[r2SCAN] triclinic MnAl₇W₁₂O₄₈ (P1): K_0 = 35 GPa
[r2SCAN+rVV10] Ag2In2SeS3 (C2): mass density = 5.15 g/cc, signed distance to the hull of all other phases (positive above) = 5 meV/atom, cohesive energy = 3.47 eV atom⁻¹